DFT results

- NaH3N3C3O3Cl in R3m, -0.75% isotropic strain within the (0001) plane: r2SCAN meta-GGA strain perpendicular to the (0001) plane 0.806 %
- Al1 In1 P2 in P3m1, +3% isotropic strain within the (0001) plane: r2SCAN meta-GGA strain perpendicular to the (0001) plane -1.355 %
- Ge2 Pb2 S1 Te3 in R3m, +1.2% isotropic strain within the (0001) plane: HSE06 hybrid DFT strain perpendicular to the (0001) plane -1.302 %
- Ga1 Se3 Sn1 in P-31m, +1.5% isotropic strain within the (0001) plane: r²SCAN+D3(BJ) strain perpendicular to the (0001) plane -0.838 %
- cobalt carbodiimide in P6_3/mmc, -2% isotropic strain within the (0001) plane: r2SCAN meta-GGA strain perpendicular to the (0001) plane 0.969 %
- InGa5Sb6 in R3, -1% biaxial strain in the (0001) plane: r2SCAN meta-GGA strain perpendicular to the (0001) plane 0.375 %
- Al1 Ga1 P2 in R-3m, +3% isotropic strain within the (0001) plane: DFT (PBEsol) strain perpendicular to the (0001) plane -1.046 %
- Cd1 Mg1 O2 in R-3m, +2% isotropic strain within the (0001) plane: r2SCAN meta-GGA strain perpendicular to the (0001) plane -1.345 %
- 4Hb-tantalum disulfide in P6_3/mmc, -1% isotropic strain within the (0001) plane: r²SCAN+D3(BJ) strain perpendicular to the (0001) plane 0.349 %
- As1 Ca2 P1 S6 in R3, +0.5% isotropic strain within the (0001) plane: HSE06+D3 strain perpendicular to the (0001) plane -0.188 %
- cesium hexachloroantimonate in R-3, +2.4% isotropic strain within the (0001) plane: r2SCAN meta-GGA strain perpendicular to the (0001) plane -0.728 %
- Ag2 Cl6 In1 Na1 in R3, -3% isotropic strain within the (0001) plane: r2SCAN meta-GGA strain perpendicular to the (0001) plane 4.090 %
- Ce2 N2 Se1 in P-3m1, -3% isotropic strain within the (0001) plane: HSE06 hybrid DFT strain perpendicular to the (0001) plane 2.386 %
- magnesium orthosilicate in P-3m1, +1% isotropic strain within the (0001) plane: r2SCAN meta-GGA strain perpendicular to the (0001) plane -0.357 %
- Al1 B1 N1 P1 in P3m1, +0.75% isotropic strain within the (0001) plane: r2SCAN meta-GGA strain perpendicular to the (0001) plane -0.213 %
- La2 P2 Pd1 Pt1 in P-6m2, +2% isotropic strain within the (0001) plane: r2SCAN meta-GGA strain perpendicular to the (0001) plane -1.785 %
- O6 Ru2 Sr1 in P-31m, -1.5% isotropic strain within the (0001) plane: r2SCAN meta-GGA strain perpendicular to the (0001) plane 2.304 %
- Mg4ZnO5 in R-3m, +0.8% biaxial strain in the (0001) plane: r2SCAN meta-GGA strain perpendicular to the (0001) plane -0.348 %
- Cd2Sc3InO8 in R-3m, -2.4% biaxial strain in the (0001) plane: r2SCAN meta-GGA strain perpendicular to the (0001) plane 1.977 %
- HgGa4P4Te in R3m, -3.6% biaxial strain in the (0001) plane: r2SCAN meta-GGA strain perpendicular to the (0001) plane 2.050 %
- alpha-silver aluminate, +0.5% isotropic strain within the (0001) plane: r2SCAN meta-GGA strain perpendicular to the (0001) plane -0.134 %
- C4 Mo1 Si1 V2 in P3m1, -0.5% isotropic strain within the (0001) plane: r2SCAN meta-GGA strain perpendicular to the (0001) plane 0.473 %
- Se5 Sn3 Te1 in R3, -1.5% isotropic strain within the (0001) plane: r²SCAN+rVV10 strain perpendicular to the (0001) plane 1.398 %
- Zn2GaAl3O8 in R-3m, +2.4% biaxial strain in the (0001) plane: r2SCAN meta-GGA strain perpendicular to the (0001) plane -1.341 %
- B2 Ga3 P3 Sb2 in R3m, -0.5% isotropic strain within the (0001) plane: r2SCAN meta-GGA strain perpendicular to the (0001) plane 0.201 %
- Ba1 La1 Te2 in R-3m, +1% isotropic strain within the (0001) plane: r2SCAN meta-GGA strain perpendicular to the (0001) plane -1.078 %
- Al2 Ga2 N3 P1 in P3m1, +1.6% isotropic strain within the (0001) plane: r2SCAN meta-GGA strain perpendicular to the (0001) plane -0.857 %
- Li4 Ra1 Sb2 in R-3m, -1% isotropic strain within the (0001) plane: HSE06 hybrid DFT strain perpendicular to the (0001) plane 0.249 %
- MgZnO2 in R3m, -2% biaxial strain in the (0001) plane: DFT (PBEsol) strain perpendicular to the (0001) plane 1.516 %
- In2Ga2Sb3As in P3m1, -1.5% biaxial strain in the (0001) plane: r2SCAN meta-GGA strain perpendicular to the (0001) plane 0.686 %
- strontium hafnate in R-3, +2% isotropic strain within the (0001) plane: r2SCAN meta-GGA strain perpendicular to the (0001) plane -1.702 %
- 2H-tungsten disulfide in P6_3/mmc, +1% isotropic strain within the (0001) plane: r²SCAN+D3(BJ) strain perpendicular to the (0001) plane -0.356 %